{"compound": "a-InGaZnO4 (cooling rate 270 K/ps)", "system": "O atom (of a hydroxyl; neighbours Zn at 1.95 Å (which has 4 O), Zn at 2.24 Å (5 O), In at 2.25 Å (6 O); H at 0.967 Å; 0.97 Å from the defect) at interstitial H (charge -1; as a hydroxyl; nearest metals Zn at 2.4 Å, Zn at 2.4 Å, In at 2.5 Å, Ga at 2.6 Å and In at 2.6 Å)", "method": "r²SCAN ΔSCF", "remark": "a learned potential made the glass; metals trap two of the electrons, and in HSE06 such forms are almost never as stable as charge +1; without the cell's charged background, about 0.2 eV higher per unit of positive charge", "O 1s core-level shift (CLS) from the mean O binding energy in the pristine film [eV]": 0.98}